hydroxylated monoclinic HfO2(001), with 7.6 bridging OH per nm², Hf atom (in C11H24HfN3; bonded to 3 N and 5 C, and to O of the surface) of reacted HfCp(NMe2)3 (turned into C11H24HfN3 (with H from the slab, on Hf and O)), coverage 0.95 per nm²; r2SCAN ΔSCF on r2SCAN+rVV10 geometries (remark: not checked against measurements; other products may be lower; less sure for a transition metal in a compound); core-level Hf 4f7/2 binding-energy shift (relative to Hf bonded to 3 N and 5 C in gaseous HfCp(NMe2)3): 1.35 eV; initial-state part of the Hf 4f7/2 shift (relative to Hf bonded to 3 N and 5 C in gaseous HfCp(NMe2)3): 2.38 eV; final-state (screening) part of the Hf 4f7/2 shift (relative to Hf bonded to 3 N and 5 C in gaseous HfCp(NMe2)3): -1.03 eV